Calculated properties

Q: What does LDA give for P21/c ZrO2 with 18.8% of the cations replaced by Tm, charge-balanced by O vacancies at 4.69% site concentration (no applied stress, one SQS realization with cell contents Zr26Tm6O61) (remark: the monoclinic phase is strongly distorted)?
A: The mean static permittivity (at fixed strain) is 19.6, the lowest principal static permittivity (at fixed strain) is 17.8, the middle principal static permittivity (at fixed strain) is 19.5 and the highest principal static permittivity (at fixed strain) is 21.4.

Task: estimate the HSE06 result for monoclinic (P21/c) ZrO2 with Se on 6.25% of the anion sites (Zr32O60Se4 cell at its equilibrium lattice parameters).
Answer: mean static permittivity (at fixed strain) 23.4, lowest principal static permittivity (at fixed strain) 19.0, middle principal static permittivity (at fixed strain) 25.3 and highest principal static permittivity (at fixed strain) 25.7